First-principles data

## Fe₈Co₇Ni in No. 123, ε_biax = -0.5% in the (001) plane
WC results
density of states N(E) averaged over approximately EF ± 0.4 eV: 0.818 states/eV per atom
electron spin polarization in an energy window around EF: -59.14 %
highest spin moment of any atom: 2.833 μB

## YIn₄N₅ in No. 87, ε_biax = -1.5% in the (001) plane
r2SCAN results
(001) out-of-plane strain: 1.388 %

## TaNbN2 in Amm2, +1% uniaxial strain along [100], other dimensions held
r2SCAN results
density of states N(E) averaged over approximately EF ± 0.4 eV: 0.156 states/eV per atom
elastic strain energy: 2.106 meV/atom
longitudinal stress in uniaxial tension (+) or compression (−): 6.687 GPa

## YAg₂GaH₈ in No. 82
PBEsol results
mean atomic volume: 10 Å³ per atom

## ZrNbN₂ in No. 123, under uniaxial strain of +2% in the [001] direction, other dimensions fixed
PBEsol results
remark: doubtful
elastic strain energy: 7.588 meV/atom

## PbSnF₂I₂ in No. 99
LDA results
mean atomic volume: 24 Å³ per atom

## beta-Si₃N₄
HSE06 results
calculated E_gap: 5.7 eV
expt.: Si3N4 (amorphous): band gap = 5.0 eV (approximate value)

## NiCu in No. 164
PBEsol results
E_f: 0.0 eV atom⁻¹

## ordered WSe₁.₅Te₀.₅ in No. 44
optB88-vdW results
calculated minimum direct energy gap: 0.953 eV

## ordered HgCl₀.₅I₀.₅ in No. 107, uniaxial strain ε = +1% along [110]
r²SCAN+D3(BJ) results
frequency of the lowest Γ-point optical mode (negative values denote imaginary frequencies): 32.50 cm⁻¹

## Li₂TaNbO₆ in No. 146
GLLB-SC results
calculated E_gap: 6.8 eV

## GaBN₂ in No. 156
PBEsol results
mean atomic volume: 9 Å³ per atom

## ordered Sn₀.₅Si₀.₅O₂ in No. 4, uniaxial strain ε = +1.5% along [001]
HSE06@PBE results
calculated minimum direct energy gap: 4.985 eV

## TiVCSn in No. 156, pressurized to 12 GPa
PBE results
calculated E_gap: 0.0 eV

## Ag₄SnSe₂S₂ in No. 113
SevenNet-0 (machine-learned potential) results
mean atomic volume: 25 Å³ per atom

## Cd4S3Se in P3m1
PBEsol results
E_f: -0.6 eV atom⁻¹